Computed values

| formula | case | method | remark | transition-state energy relative to the adsorbed reactant [eV] |
|---|---|---|---|---|
| the reaction Ru(acac)2(CO)2* → Ru(acac)(CO)2* + acac* on Ru(10-15) precovered with 5.9 Si per nm² | 1.69 nm² cell, acac: acetylacetonate | RPBE//rev-vdW-DF2 | DFT didn't follow the whole path; the reactant is unbound in this method, so this means little | 0.66 |